DFT results

r²SCAN+rVV10//rev-vdW-DF2 predicts that the reaction Co(iPr-amd)2* → Co(CH3CH(CH3)NC(CH2)NCH(CH3)CH3)(iPr-amd)* + H* on Co/Si-terminated CoSi2(110) (iPr-amd: N,N'-diisopropylacetamidinate) (remark: the same calculation in rev-vdW-DF2 missed its lab check; may be bound too weakly, as this method favours another spin; the barrier may be far too high, as the path may not begin at the reactant's lowest pose) has an activation energy from the adsorbed reactant of 0.20 eV and a TS energy vs. gas-phase reactant of -2.18 eV.
RPBE//rev-vdW-DF2 gives the reaction MoH2(cyclo[CCHCHCHCH])(Cp)* → MoH2(Cp)* + cyclo[CCHCHCHCH]* on Mo/Si-terminated tetragonal MoSi2(110) (remark: an adsorbate's ring lies on the surface, and has nearly left its metal) an activation energy from the adsorbed reactant of 1.54 eV.
rev-vdW-DF2 predicts that the elementary step HCHO* → CH2* + O* on the Ir(111) surface precovered by 2.5 Me-amd nm⁻² (1.61 nm² cell, Me-amd: N,N'-dimethylacetamidinate) (remark: this method missed its lab check on clean surfaces' barriers) has an activation energy from the adsorbed reactant of 1.09 eV and a reverse barrier referenced to the products adsorbed separately of 1.13 eV.
optB88-vdW//rev-vdW-DF2 gives bond cleavage in CH3CH(CH3)OH* yielding CH3CH(CH3)O* and H* on the (110) facet of Mo after preadsorption of 2.3 C5H4Et per nm² (simulation cell of 1.75 nm² in the surface plane) (remark: the same calculation in rev-vdW-DF2 missed its lab check on clean surfaces' barriers) an activation energy from the adsorbed reactant of 0.32 eV.
rev-vdW-DF2 gives the surface reaction CH2CNH_ads → CH2CN_ads + H_ads on HfN(100), Hf/N termination (remark: this method missed its lab check) an activation energy from the adsorbed reactant of 1.12 eV and a TS energy vs. gas-phase reactant of -1.40 eV.
optB88-vdW//rev-vdW-DF2 predicts that the ring opening of adsorbed cyclo[CH(CH3)CH2N(CH3)2SiHO] to SiHOCH(CH2N(CH3)2)(CH3)* on Ni(111) (remark: the same calculation in rev-vdW-DF2 missed its lab check; only an estimate, as no saddle converged) has an activation energy from the adsorbed reactant of 0.37 eV.
RPBE//rev-vdW-DF2 gives cleavage of ZrF3* into ZrF2* + F* on a D0₂₃ ZrAl3(110) slab terminated by Al an activation energy from the adsorbed reactant of 0.63 eV.
RPBE//rev-vdW-DF2 predicts that the surface reaction SiCl3F_ads → SiCl3_ads + F_ads on Ti5Si3(0001), Si/Ti termination (remark: the program warned about an electronic state; the barrier may be too low, as DFT didn't follow the whole path) has an activation energy from the adsorbed reactant of 0.25 eV and a TS energy vs. gas-phase reactant of -0.77 eV.
r²SCAN+rVV10//rev-vdW-DF2 predicts that the reaction Rh(CH2CHCHCH2)(Cp)* → Rh(CH2CHCCH2)(Cp)* + H* on Rh(211) precovered with 7.9 NH per nm² (simulation cell of 1.78 nm² in the surface plane) (remark: the same calculation in rev-vdW-DF2 missed its lab check on clean surfaces' barriers; the slab's lower magnetic state isn't used) has an activation energy from the adsorbed reactant of 0.37 eV and a TS energy vs. gas-phase reactant of -0.82 eV.
RPBE//rev-vdW-DF2 predicts that the surface reaction CH2CHCH2_ads → CH2CHCH_ads + H_ads on TiN(100), N/Ti termination has an activation energy from the adsorbed reactant of 1.96 eV.
optB88-vdW//rev-vdW-DF2 gives CHCHCCHCHC* dissociation into CHCCHCHC* and CH* on Pt(111) (remark: the same calculation in rev-vdW-DF2 missed its lab check) an activation energy from the adsorbed reactant of 1.14 eV.
r²SCAN+rVV10//rev-vdW-DF2 gives the reaction cyclo[C(CH3)CH2CH2CHCH]* → MeCpH* + H* on Si-terminated HfSi(210) (axes b < c < a) (MeCpH: 1-methylcyclopentadiene) (remark: the same calculation in rev-vdW-DF2 missed its lab check) an activation energy from the adsorbed reactant of 0.63 eV.
RPBE//rev-vdW-DF2 gives the elementary step W(CH3)6* → W(CH2)(CH3)5* + H* on tetragonal WSi2(112) (Si termination) with N(CH3)2 pre-adsorbed at 3.2 per nm² (simulation cell of 1.24 nm² in the surface plane) (remark: the reactant is unbound in this method, so this means little) an activation energy from the adsorbed reactant of 1.54 eV.
r²SCAN+rVV10//rev-vdW-DF2 predicts that the reaction (Cp)* → cyclo[CCHCHCHCH]* + H* on Co/Si-terminated CoSi(100) precovered with 15.4 Si per nm² (simulation cell of 1.17 nm² in the surface plane) (remark: the same calculation in rev-vdW-DF2 missed its lab check on clean surfaces' barriers; the surface itself rearranges; the layer rearranges into a higher form than its reference, and a lower one may exist; the slab's lower magnetic state isn't used) has an activation energy from the adsorbed reactant of 1.84 eV, a reverse barrier referenced to the products adsorbed separately of 1.60 eV and a difference in gas-referenced transition-state energy between the covered and clean surfaces (covered − clean) of 0.46 eV.
rev-vdW-DF2 gives the reaction NiCp(NO)* → Ni(NO)* + (Cp)* on Al/Ni-terminated NiAl(110) precovered with 2.1 CH3CH(CH2)CH3 per nm² (0.94 nm² cell) (remark: this method missed its lab check on clean surfaces' barriers; a lower path may have been missed; DFT didn't follow the whole path) an activation energy from the adsorbed reactant of 2.37 eV and a TS energy vs. gas-phase reactant of 0.06 eV.
rev-vdW-DF2 predicts that the reaction Al(CH3)2Cl* → Al(CH3)Cl* + CH3* on Al/Co-terminated CoAl(110) precovered with 6.6 Cl per nm² (0.91 nm² cell) (remark: this method missed its lab check on clean surfaces' barriers; an adsorbed state may be short-lived; the program warned about an electronic state; the layer rearranges into a higher form than its reference, and a lower one may exist) has an activation energy from the adsorbed reactant of 0.29 eV.